DFT (PBEsol) run on MgZn3Sn4As8 (space group P1) finished: volume per atom = 25.6 Å3/atom
HSE06 hybrid DFT run on tetragonal LaPdGe2Sn (space group #107) finished: calculated band gap Eg = 0.00 eV